Task: estimate the WC result for RuRh in P-6m2.
Answer: near-Fermi-level density of states (DOS, window half-width ≈ 0.2 eV) 1.106 states/eV per atom and mean magnitude of the group velocity on the Fermi surface 4.572 10⁵ m/s

Task: estimate the r2SCAN+D3(BJ)-ATM result for V5Ga in Cmmm.
Answer: near-Fermi-level density of states (DOS, window half-width ≈ 0.2 eV) 0.935 states/eV per atom

Task: estimate the GGA-PBEsol result for BaSrMg2 in P4/mmm.
Answer: near-Fermi-level density of states (DOS, window half-width ≈ 0.2 eV) 0.878 states/eV per atom and mean magnitude of the group velocity on the Fermi surface 3.928 10⁵ m/s

Q: What does HSE06 give for ZnSbAs in P3m1 (on the lattice of HgSbAs)?
A: The near-Fermi-level density of states (DOS, window half-width ≈ 0.2 eV) is 0.286 states/eV per atom and the mean magnitude of the group velocity on the Fermi surface is 8.510 10⁵ m/s.